1. wurtzite CdS, titanium at an interstitial site: r2SCAN+rVV10 Ti–S nearest-neighbour bond length for charge +3 2.39 angstrom, Ti–S nearest-neighbour bond length for charge +2 2.69 angstrom, Ti–S nearest-neighbour bond length for charge +1 2.73 angstrom
2. Ti_W-V_S defect pair in a free-standing 2H-WS2 monolayer: HSE (remark: such sites, shapes and spins missed their lab check) d(Ti–S) to the nearest neighbour at q = +1 2.36 angstrom, Bader (QTAIM) charge of the Ti atom, q = +1 1.67 e, d(Ti–S) to the nearest neighbour at q = 0 2.29 angstrom, Bader (QTAIM) charge of the Ti atom, q = 0 1.67 e, total magnetic moment (spin only) in charge state -1 1 μ_B, d(Ti–S) to the nearest neighbour at q = -1 2.36 angstrom